First-principles data

## ZrO2:(Sc,H) in the polar Pca2₁ phase, 3.12% cation-site Sc and 1.56% anion-site H, stress-free, one Zr31ScO63H SQS, monodomain, 1 = long axis, 3 = polarization direction with fluorite as the nonpolar reference
HSE06 results
remark: not checked against measurements
elastic stiffness constant C11: 352 GPa
elastic stiffness constant C22: 398 GPa
elastic stiffness constant C33: 395 GPa
elastic stiffness constant C23: 129 GPa
elastic stiffness constant C13: 100 GPa
elastic stiffness constant C12: 134 GPa

## Sr-doped polar orthorhombic Hf0.25Zr0.75O2 (Pca2₁) with Sr on 6.25% of cation sites and charge-compensating vacancies on 3.12% of O sites, stress-free, one Zr23Hf7Sr2O62 SQS, monodomain, 1 = long axis, 3 = polarization direction with fluorite as the nonpolar reference
LDA results
remark: not checked against measurements
elastic stiffness constant C11: 366 GPa
elastic stiffness constant C22: 347 GPa
elastic stiffness constant C33: 347 GPa
elastic stiffness constant C23: 119 GPa
elastic stiffness constant C13: 126 GPa
elastic stiffness constant C12: 152 GPa